- gaseous TeCl(OtBu)⁺, doublet, cation of: (tert-butoxo)chlorotellurium: ωB97X-D3(BJ) zero-point energy 3.468 eV